Calculated properties

With HSE06, we obtain for a (110) slab of Ag4 Cu1 In1 (space group P4/mmm) (4.2 Å film) a calculated band gap E_g of 0.0 eV. Calculations on Tl2ZnSnSe4 (space group I-42m) with PBEsol yield a calculated band gap E_g of 0.3 eV. With TASK, we obtain for a (001) slab of Ag2 Ba1 Hf1 Se4 (space group I222) (12.8 Å film) a calculated band gap E_g of 2.2 eV. With HSE06, we obtain for a (11-20) slab of Cr1 Li1 Se2 (space group P-3m1) (10.9 Å film) a calculated band gap E_g of 1.0 eV. With HSE06, we obtain for a sheet of Cr1 Cu2 S4 (space group I-42m) (1 layer) a calculated band gap E_g of 1.2 eV. With PBEsol, we obtain for LiAl3Cu12 (space group Im-3m) a calculated band gap E_g of 0.0 eV. Calculations on Sn2TiPtS4Te4 (space group Cm) with HSE06 yield a calculated band gap E_g of 0.0 eV. Calculations on the (101) surface of WNi3Zn2 (space group P4/mmm) (5.1 Å film) with r²SCAN+SOC yield a calculated band gap E_g of 0.0 eV.